First-principles data

Compound; Case; Method; Remark; IIR per cell (E ⊥ surface) [km/mol]
β-Si3N4(0001) with 6.0 NH2/nm² and 6.0 NH/nm²; band of the umbrella of CH3 bonded to C (one mode per cell) at the reacting site after the step N-H* + Si(nPr)Cl3 → N-Si(nPr)Cl2* + HCl, simulation cell of 1.5 nm²; rev-vdW-DF2; "not checked against measurements; the product may have lower forms"; 2.1